Computed values

With r2SCAN+rVV10, we obtain for Hg2SO4 (P2/c) a CBM effective mass of 0.38 m₀.

Calculations on tetragonal Ga<sub>4</sub>AlP<sub>5</sub> (No. 82) with DFT (PBEsol) (remark: doubtful) yield a CBM effective mass of 0.36 m₀.

Calculations on rhombohedral YAl<sub>3</sub>O<sub>6</sub> (No. 146) (constrained to the InAl<sub>3</sub>O<sub>6</sub> lattice) with r2SCAN meta-GGA yield a CBM effective mass of 0.50 m₀.

With DFT (PBEsol), we obtain for trigonal InGaN<sub>2</sub> (No. 156) (shear strain of +2.4% between the [0001] and [1-100] directions) (remark: doubtful: the gap is so narrow that the bands may be inverted) a CBM effective mass of 0.05 m₀.

With TPSS, we obtain for tetragonal Sr<sub>2</sub>TiSnO<sub>6</sub> (No. 123) (remark: doubtful) a CBM effective mass of 1.88 m₀.

Calculations on a sheet of gold(I) chloride (in-plane strain: +0.5%, biaxial) with WC yield a CBM effective mass of 3.02 m₀.

Calculations on rhombohedral CdMgSn<sub>2</sub>O<sub>6</sub> (No. 146) (-2.4% equibiaxial strain in (11-20)) with r2SCAN+D3(BJ) yield a CBM effective mass of 0.25 m₀.

As measured, CdS (P63mc) has an electron mass of 0.21 m_e (average weighted mass). With r2SCAN meta-GGA, we obtain for wurtzite cadmium sulfide (No. 186) a CBM effective mass of 0.16 m₀.